At the SevenNet-l3i5 (machine-learned potential) level, SnSi3O8 [Immm] (remark: without LO-TO splitting) shows a highest zone-center phonon frequency of 880 cm⁻¹.